Simulation summary

We ran r2SCAN+rVV10 on MgWO4 (magnesium tungsten oxide) (No. 15) and found that its bulk over shear modulus is 1.37, its longitudinal sound speed is 4.49 km/s, its transverse sound speed is 2.73 km/s, its mean sound speed is 3.02 km/s, its Debye temperature is 396 K and its minimum lattice thermal conductivity is 1.1 W/(m K).
We ran r²SCAN on Co2SbTe3 (Pm) and found that its bulk modulus is 87 GPa.
We ran r2SCAN shifted to the HSE06 gap on CaMg2OsH8 (No. 164) and found that its onset of direct absorption at 1 per μm is 4.86 eV, its theoretical onset above band gap is 0.79 eV, its onset of direct absorption at 10 per μm is 5.03 eV, its direct absorption at 589 nm is 0.00 per μm and its efficiency of an ideal solar cell 0.5 μm thick by direct absorption is 0.0 %.
When Rb2MoIBr5 (No. 107) is calculated with r2SCAN+U+rVV10, the distance to the next valence band of its spin is 0.00 eV.
When LaIr3Si2 (Imma) is calculated with r²SCAN, the volume is 17 Å³ per atom.
We ran r²SCAN on YAl4 (No. 74) and found that its formation energy is -0.4 eV per atom.
We ran r2SCAN+rVV10 shifted to the HSE06 gap on Tl2PaU2S6 (C2/m) and found that its refractive index at long wavelengths is 3.18, its electronic permittivity is 10.1, its refractive index at 589 nm is 2.17, its birefringence at long wavelengths is 0.965, its birefringence at 589 nm is 0.858 and its onset of direct absorption at 1 per μm is 1.11 eV.
When C17H12F3NO2 (No. 2) is calculated with r2SCAN+rVV10, the energy above hull is 285 meV/atom, the cohesive energy is 5.21 eV/atom and the density is 1.58 g/cm³.
We ran r2SCAN+rVV10 on Cs2AuHgCl (P4/nmm) and found that its theoretical least direct gap is 0.83 eV and its theoretical band gap with spin-orbit coupling is 0.28 eV.
When Tl2Sr(SeO4)2 (R-3m) is calculated with r2SCAN shifted to the HSE06 gap, the refractive index at 589 nm (across c) is 1.92 and the refractive index at 589 nm (along c) is 1.95.
We ran r²SCAN on Fr2Rb3AtO6 (No. 12) and found that its mean Bader basin volume (Fr) is 37.2 Å³, its mean Bader basin volume (Rb) is 26.1 Å³, its mean Bader basin volume (At) is 11.8 Å³ and its mean Bader basin volume (O) is 16.9 Å³.
We ran r²SCAN on Bi3AuO6 (P2/m) and found that its elastic constant (C11) is 112 GPa, its elastic constant (C12) is 72.8 GPa, its elastic constant (C13) is 59.4 GPa, its elastic constant (C22) is 232 GPa, its elastic constant (C23) is 55.7 GPa and its elastic constant (C33) is 152 GPa.